Simulation summary

Crystal, System, Theory, "Ru 3d5/2 BE (vs. EF, one-point calibration to experiment) [eV]", XPS chemical shift of Ru 3d5/2 from the substrate component [eV]
pristine Ru(0001), "surface Ru atom (bonded to 9 Ru, and to Br of the adsorbate; level with the adsorbate-free surface's top heavy atom; one of 3 alike) beside adsorbed atomic Br, 0.99 nm⁻² coverage", RPBE ΔSCF on r²SCAN+rVV10 geometries, 279.72, -0.27